1. ZrTa$_2$MoSiGe (C2): DFT-r2SCAN density of states within about 0.4 eV of the Fermi level 0.644 states/eV per atom, energy of mixing from ZrTa2MoSi2 and ZrTa2MoGe2 in the Fmm2 structure 6.123 meV/atom
2. Hf$_2$Zr$_3$N$_4$ (P$\bar{3}$m1), neutral Zr vacancy (VZr) (3-fold site), 36-atom cell: SOGGA density of states within about 0.4 eV of the Fermi level 0.451 states/eV per atom
3. Pd$_2$Zn$_3$ (R$\bar{3}$m), Zn-site In (InZn) (next to 6 Pd and 8 Zn), 1 in 21: r2SCAN+SOC density of states within about 0.4 eV of the Fermi level 0.218 states/eV per atom
4. RuO$_2$ (Pa$\bar{3}$), O-site Si (SiO), 12.5% Si: DFT-r2SCAN density of states within about 0.4 eV of the Fermi level 0.731 states/eV per atom
5. Ti5Al2C3 (R-3m), Pd substituting for Al, 1 in 8: DFT-PBEsol density of states within about 0.4 eV of the Fermi level 0.438 states/eV per atom
6. Ti$_{16}$Nb$_4$C$_{15}$N (Cm): DFT-r2SCAN density of states within about 0.4 eV of the Fermi level 0.361 states/eV per atom
7. ZrBi (P4/nmm), neutral Bi self-interstitial (Bi$_{i}$), 32-atom cell: EV93 density of states within about 0.4 eV of the Fermi level 0.642 states/eV per atom
8. VPd$_{14}$Al (P4/mmm), neutral Pd vacancy (Vac$_{Pd}$) (site 2 of 5), 32-atom cell: DFT-PBEsol density of states within about 0.4 eV of the Fermi level 1.177 states/eV per atom, spin polarisation near the Fermi level 6.45 %, net spin moment of the cell 0.998 μB, largest spin moment on one atom 0.609 μB